[HSE06] orthorhombic MnRe₅Cd₂Ge₄ (Cmmm) (remark: not the ground state; doubtful: the cell and its end members may not have kept one structure): energy of mixing from Mn3CdGe2 and Re3CdGe2 in the P6/mmm structure = -45.71 meV/atom